Calculated properties

Within r2SCAN+rVV10, Ba1 Sb1 Zn1 (P3m1, no. 156) is found to have a formation enthalpy of -0.78 eV per atom. Ge1 K2 O6 Te1 (P-31c, no. 163) was studied in HSE06+D3, where its magnetization M equals 0.00 μ_B/atom. CaLaB2N2 (Amm2) was studied in r²SCAN, where its magnetization M equals 0.00 μ_B/atom. Within r2SCAN+rVV10, Br4 Hg1 Li2 (Pmn21, no. 31) is found to have a total (electronic + ionic) dielectric constant of 6.4.